First-principles data

Within DFT-r2SCAN, the bound Br–vacancy pair, with the vacancy on the C site, in WC (P-6m2, no. 187) (Br coordination: 6 W + 8 C) is found to have a closest Br-W contact of 2.36 angstrom, a closest Br-C contact of 2.85 angstrom and a Br–vacancy distance (vacancy on the nearest ideal C site) of 0.00 angstrom.